Simulation summary

rhombohedral Mn2HfSnO6 (space group R3, rhombohedral) by r²SCAN+U+rVV10 -> maximum on-site magnetic moment 4.21 Bohr magnetons, saturation magnetisation μ_0M_s 0.00 T, energy gain of the FM state over the most stable alternative spin configuration -12 meV per magnetic atom
orthorhombic ordered GeSe0.8S0.2 (space group Cmc2_1, orthorhombic) by r²SCAN+rVV10 -> volumetric mass density 5.07 g/cm^3, decomposition energy (negative if stable) 7 meV per atom, cohesive energy of the solid 3.67 eV atom⁻¹
tetragonal RhPd2 (space group P4/nmm, tetragonal) by r²SCAN -> volumetric mass density 12.03 g/cm^3, decomposition energy (negative if stable) 10 meV per atom, cohesive energy of the solid 4.54 eV atom⁻¹, total density of states (TDOS) at E_F 1.40 per eV per atom
Li5N (space group P6/mmm) by r²SCAN -> total magnetic moment per atom 0.0 μ_B/atom
tetragonal WGaSi (space group P4/nmm, tetragonal) by r²SCAN -> mean atomic volume 15 Å³ per atom
monoclinic NiFe2Cl6 (space group C2/c, monoclinic) by r²SCAN+U+rVV10 -> volumetric mass density 3.36 g/cm^3, decomposition energy (negative if stable) 2 meV per atom
triclinic Hf3S5 (space group P-1, triclinic) by r²SCAN+rVV10 -> volumetric mass density 7.02 g/cm^3, decomposition energy (negative if stable) 0 meV per atom, cohesive energy of the solid 6.23 eV atom⁻¹, total density of states (TDOS) at E_F 0.30 per eV per atom
In2Ta2O5 (space group Immm) by r²SCAN -> total magnetic moment per atom 0.0 μ_B/atom